Calculated properties

clean (110) facet of W, reaction [C4H7O]* + Mo(NtBu)2(NMe2)2 → NMe2* + [C4H7O]Mo(NtBu)2(NMe2)* (Mo(NtBu)2(NMe2)2 = bis(tert-butylimido)bis(dimethylamido)molybdenum) at a full inhibitor layer of butanal (bound by butanal → C4H7O* + ½ H2; 4.0 per nm²), less one molecule per cell,, 1.48 nm² supercell, gas pressure 10 Pa by transition-state theory on r²SCAN+rVV10 (remark: not checked against measurements; an unconfirmed saddle; its electronic state is in doubt; with estimated vibrations) → log10 of the pre-exponential factor for the reaction from the adsorbed state in s⁻¹ at 250 °C 9.3, decadic logarithm of the rate coefficient in s⁻¹ for reaction out of the adsorbed state at 250 °C -8.6
bare Pt(111), reaction Ru(tmm)(CO)3 → Ru(tmm)(CO)2* + CO* (Ru(tmm)(CO)3 = tricarbonyl(trimethylenemethane)ruthenium) at a full inhibitor layer of butanethiol (bound by BuSH → C4H9S* + ½ H2; 5.4 per nm²), less one molecule per cell,, 1.67 nm² cell, gas at 10 Pa by transition-state theory on r²SCAN+rVV10 (remark: not checked against measurements; a higher saddle may lie on the way; from a constrained structure, not a true saddle; with estimated vibrations) → log10 of the pre-exponential factor for the reaction from the adsorbed state in s⁻¹ at 250 °C 11.8, decadic logarithm of the rate coefficient in s⁻¹ for reaction out of the adsorbed state at 250 °C 6.7
a-Al2O3 with 7.2 F/nm², reaction SiMe3(NMe2) → SiMe3* + NMe2* (SiMe3(NMe2) = (dimethylamino)trimethylsilane), 1.11 nm² supercell, gas pressure 10 Pa by transition-state theory on r²SCAN+rVV10 (remark: this method missed its lab check on sticking probabilities; one patch of a glass that a learned potential made; the slab has a lower form; with estimated vibrations) → log10 of the pre-exponential factor for the reaction from the adsorbed state in s⁻¹ at 250 °C 13.3, decadic logarithm of the rate coefficient in s⁻¹ for reaction out of the adsorbed state at 250 °C -6.3
a-SiO2 with a surface OH coverage of 4.1 per nm², reaction O-[C4H12NSi]* + Ru(acac)3 → O-Ru(acac)2* + [C4H12NSi]acac (Ru(acac)3 = tris(acetylacetonato)ruthenium) at a full inhibitor layer of bis(dimethylamino)dimethylsilane (bound by SiMe2(NMe2)2 + H* → SiC4H12N* + C2H7N; 2.1 per nm²), 1.45 nm² supercell, gas pressure 10 Pa by transition-state theory on r²SCAN+rVV10 (remark: not checked against measurements; a higher saddle may lie on the way; crowded by its periodic images; one patch of a glass that a learned potential made; the slab has a lower form; with estimated vibrations) → log10 of the pre-exponential factor for the reaction from the adsorbed state in s⁻¹ at 250 °C 10.5, decadic logarithm of the rate coefficient in s⁻¹ for reaction out of the adsorbed state at 250 °C -24.3
pristine TiN(100), reaction ZrCl4 → ZrCl3* + Cl* at a full inhibitor layer of butanethiol (bound by BuSH → C4H9S* + ½ H2; 5.6 per nm²), less one molecule per cell,, 1.78 nm² supercell, gas pressure 10 Pa by transition-state theory on r²SCAN+rVV10 (remark: not checked against measurements; an unconfirmed saddle; its electronic state is in doubt; the inhibitors move aside, over an unknown barrier; the reference layer relaxed to a lower form; with estimated vibrations) → log10 of the pre-exponential factor for the reaction from the adsorbed state in s⁻¹ at 250 °C 11.2, decadic logarithm of the rate coefficient in s⁻¹ for reaction out of the adsorbed state at 250 °C 0.7
bare Mo(110), reaction [C4H4N]* + MoCl5 → Cl* + [C4H4N]MoCl4* at a full inhibitor layer of pyrrole (bound by pyrrole → C4H4N* + ½ H2; 4.6 per nm²), 1.54 nm² cell, gas at 10 Pa by transition-state theory on r²SCAN+rVV10 (remark: not checked against measurements; an unconfirmed saddle; each molecule is taken to wait as the bound ion; the adsorbed precursor is ionized, so this holds only at about one per cell; with estimated vibrations) → log10 of the pre-exponential factor for the reaction from the adsorbed state in s⁻¹ at 400 °C 12.0, decadic logarithm of the rate coefficient in s⁻¹ for reaction out of the adsorbed state at 400 °C 0.6
clean (0001) facet of Ru, reaction Ru(dmbd)(CO)3 → C9H9O3Ru* + H* (by C-H scission; Ru(dmbd)(CO)3 = tricarbonyl(2,3-dimethylbutadiene)ruthenium) at a full inhibitor layer of acetic acid (bound by AcOH → C2H3O2* + ½ H2; 7.6 per nm²), 1.57 nm² supercell, gas pressure 10 Pa by transition-state theory on r²SCAN+rVV10 (remark: not checked against measurements; from a constrained structure, not a true saddle; the inhibitors move aside, over an unknown barrier; with estimated vibrations) → log10 of the pre-exponential factor for the reaction from the adsorbed state in s⁻¹ at 250 °C 11.7, decadic logarithm of the rate coefficient in s⁻¹ for reaction out of the adsorbed state at 250 °C -37.3
clean (111) facet of Cu, reaction CoCp2 → C10H9Co* + H* (by C-H scission; CoCp2 = bis(cyclopentadienyl)cobalt) at a full inhibitor layer of aniline (bound by aniline → C6H6N* + ½ H2; 5.4 per nm²), 1.48 nm² supercell, gas pressure 10 Pa by transition-state theory on r²SCAN+rVV10 (remark: not checked against measurements; a structure isn't fully relaxed; a surface atom is drawn up, over an unknown barrier; from a constrained structure, not a true saddle; with estimated vibrations) → log10 of the pre-exponential factor for the reaction from the adsorbed state in s⁻¹ at 250 °C 11.2, decadic logarithm of the rate coefficient in s⁻¹ for reaction out of the adsorbed state at 250 °C -16.9
a-HfO2 with a surface OH coverage of 6.7 per nm², reaction [C5H9O2]* + Hf(NMe2)4 → NMe2* + [C5H9O2]Hf(NMe2)3* (Hf(NMe2)4 = tetrakis(dimethylamido)hafnium) at a full inhibitor layer of pivalic acid (bound by tBuCOOH + OH* → C5H9O2* + H2O; 3.3 per nm²), less one molecule per cell,, 1.19 nm² supercell, gas pressure 10 Pa by transition-state theory on r²SCAN+rVV10 (remark: not checked against measurements; from a constrained structure, not a true saddle; one patch of a glass that a learned potential made; with estimated vibrations) → log10 of the pre-exponential factor for the reaction from the adsorbed state in s⁻¹ at 250 °C 7.9, decadic logarithm of the rate coefficient in s⁻¹ for reaction out of the adsorbed state at 250 °C 0.1
Cu2O(100) slab with 5.6 bridge-bonded OH per nm² (native Cu oxide model), reaction [C2H5O]* + Hf(NMe2)4 → NMe2* + [C2H5O]Hf(NMe2)3 (Hf(NMe2)4 = tetrakis(dimethylamido)hafnium) at a full inhibitor layer of ethanol (bound by EtOH + OH* → C2H5O* + H2O; 5.6 per nm²), less one molecule per cell,, 1.43 nm² supercell, gas pressure 10 Pa by transition-state theory on r²SCAN+rVV10 (remark: not checked against measurements; from a constrained structure, not a true saddle; with estimated vibrations) → log10 of the pre-exponential factor for the reaction from the adsorbed state in s⁻¹ at 250 °C 8.8, decadic logarithm of the rate coefficient in s⁻¹ for reaction out of the adsorbed state at 250 °C -12.6
non-crystalline Si3N4 with 4.3 surface NH2 and 4.3 surface NH per square nanometer, reaction [C5H7O2]* + HfCl4 → Cl* + [C5H7O2]HfCl3 at a full inhibitor layer of acetylacetone (enol) (bound by Hacac + NH2* → C5H7O2* + NH3; 3.4 per nm²), 1.16 nm² supercell, gas pressure 10 Pa by transition-state theory on r²SCAN+rVV10 (remark: not checked against measurements; its edge-sharing tetrahedra may be unusually reactive; one patch of a glass that a learned potential made; the slab has a lower form; with estimated vibrations) → log10 of the pre-exponential factor for the reaction from the adsorbed state in s⁻¹ at 250 °C 13.1, decadic logarithm of the rate coefficient in s⁻¹ for reaction out of the adsorbed state at 250 °C -18.2
a-TiO2 with a surface OH coverage of 4.1 per nm², reaction [C6H6N]* + Ru(tmm)(CO)3 → [C6H6N]Ru(tmm)(CO)2* + CO (Ru(tmm)(CO)3 = tricarbonyl(trimethylenemethane)ruthenium) at a full inhibitor layer of aniline (bound by aniline + OH* → C6H6N* + H2O; 2.7 per nm²), less one molecule per cell,, 1.46 nm² supercell, gas pressure 10 Pa by transition-state theory on r²SCAN+rVV10 (remark: not checked against measurements; from a constrained structure, not a true saddle; one patch of a glass that a learned potential made; with estimated vibrations) → log10 of the pre-exponential factor for the reaction from the adsorbed state in s⁻¹ at 250 °C 12.8, decadic logarithm of the rate coefficient in s⁻¹ for reaction out of the adsorbed state at 250 °C -5.3
disordered RuO2 on Ru(0001) with an OH density of 3.8 nm⁻² (ruthenium native-oxide model), reaction HfCl4 → HfCl3* + Cl* at a full inhibitor layer of acetylacetone (enol) (bound by Hacac + OH* → C5H7O2* + H2O; 2.5 per nm²), 1.57 nm² supercell, gas pressure 10 Pa by transition-state theory on r²SCAN+rVV10 (remark: not checked against measurements; one patch of a glass that a learned potential made; with estimated vibrations) → log10 of the pre-exponential factor for the reaction from the adsorbed state in s⁻¹ at 250 °C 13.1, decadic logarithm of the rate coefficient in s⁻¹ for reaction out of the adsorbed state at 250 °C 3.9
amorphous Ta2O5 with 4.7 OH per nm², reaction SiMe2(NMe2)2 → SiMe2(NMe2)* + NMe2* (SiMe2(NMe2)2 = bis(dimethylamino)dimethylsilane), 1.27 nm² cell, gas at 10 Pa by transition-state theory on r²SCAN+rVV10 (remark: this method missed its lab check on sticking probabilities; one patch of a glass that a learned potential made; the slab has a lower form; with estimated vibrations) → log10 of the pre-exponential factor for the reaction from the adsorbed state in s⁻¹ at 250 °C 14.5, decadic logarithm of the rate coefficient in s⁻¹ for reaction out of the adsorbed state at 250 °C 4.0